Simulation summary

Ge, substitutional Te, in its lowest form at each charge by HSE06 -> change in formation energy at a hydrostatic volume change of -1.5% (charge +2, Fermi level at the valence band top) 122 meV, change in formation energy at a hydrostatic volume change of +1.5% (charge +2, Fermi level at the valence band top) -118 meV, change in formation energy at -2% biaxial strain in the (001) plane (charge +2, Fermi level at the valence band top) 408 meV, change in formation energy at +2% biaxial strain in the (001) plane (charge +2, Fermi level at the valence band top) 143 meV, change in formation energy at -1% strain under uniaxial stress along [110] (charge +2, Fermi level at the valence band top) 186 meV, change in formation energy at +1% strain under uniaxial stress along [110] (charge +2, Fermi level at the valence band top) 35 meV
4H-SiC, Ti-on-Si substitution neighboring a Mg-on-Si substitution, in its lowest form at each charge by HSE06 (remark: not checked against measurements) -> change in formation energy at a hydrostatic volume change of -1.5% (charge -1, Fermi level at the valence band top) 283 meV, change in formation energy at a hydrostatic volume change of +1.5% (charge -1, Fermi level at the valence band top) -280 meV, change in formation energy at -2% biaxial strain in the (001) plane (charge -1, Fermi level at the valence band top) 548 meV, change in formation energy at +2% biaxial strain in the (001) plane (charge -1, Fermi level at the valence band top) -802 meV, change in formation energy at -1% strain under uniaxial stress along [100] in the most favourable orientation (charge -1, Fermi level at the valence band top) 22 meV, change in formation energy at +1% strain under uniaxial stress along [100] in the most favourable orientation (charge -1, Fermi level at the valence band top) -222 meV
InP, Sn-on-In substitution neighboring an O-on-P substitution, in its lowest form at each charge by HSE06 (remark: the pair may not be bound) -> change in formation energy at a hydrostatic volume change of -1.5% (charge +2, Fermi level at the valence band top) -48 meV, change in formation energy at a hydrostatic volume change of +1.5% (charge +2, Fermi level at the valence band top) 41 meV, change in formation energy at -2% biaxial strain in the (001) plane in the most favourable orientation (charge +2, Fermi level at the valence band top) 58 meV, change in formation energy at +2% biaxial strain in the (001) plane in the most favourable orientation (charge +2, Fermi level at the valence band top) 260 meV, change in formation energy at -1% strain under uniaxial stress along [110] in the most favourable orientation (charge +2, Fermi level at the valence band top) 58 meV, change in formation energy at +1% strain under uniaxial stress along [110] in the most favourable orientation (charge +2, Fermi level at the valence band top) 38 meV
β-Ga2O3 in C2/m, Li on Ga's site next to Zn on Ga's site, in its lowest form at each charge by HSE06 (remark: the supercell may bias an open shell's anisotropy; not checked against measurements) -> change in formation energy at a hydrostatic volume change of -1.5% (charge 0) 136 meV, change in formation energy at a hydrostatic volume change of +1.5% (charge 0) -142 meV, change in formation energy at -2% biaxial strain in the (001) plane (charge 0) 472 meV, change in formation energy at +2% biaxial strain in the (001) plane (charge 0) -536 meV, change in formation energy at -1% strain under uniaxial stress along [100] (charge 0) 159 meV, change in formation energy at +1% strain under uniaxial stress along [100] (charge 0) -158 meV
monoclinic HfO$_2$, Sr-on-Hf substitution neighboring a S-on-O substitution, in its lowest form at each charge by HSE06 (remark: not checked against measurements) -> change in formation energy at a hydrostatic volume change of -1.5% (charge +2, Fermi level at the valence band top) 333 meV, change in formation energy at a hydrostatic volume change of +1.5% (charge +2, Fermi level at the valence band top) -355 meV, change in formation energy at -2% biaxial strain in the (001) plane (charge +2, Fermi level at the valence band top) 656 meV, change in formation energy at +2% biaxial strain in the (001) plane (charge +2, Fermi level at the valence band top) -814 meV, change in formation energy at -1% strain under uniaxial stress along [100] (charge +2, Fermi level at the valence band top) 118 meV, change in formation energy at +1% strain under uniaxial stress along [100] (charge +2, Fermi level at the valence band top) -125 meV